crystal	symmetry	method	result
Pd₄Ag₃Al	I4/mmm, no. 139	r2SCAN meta-GGA	Pd–Ag nearest-neighbor distance 2.67 Å; Pd–Al nearest-neighbor distance 2.67 Å
Ca2Pt2Al3Sn	Cm	r2SCAN meta-GGA	elastic stiffness C46 0.9 GPa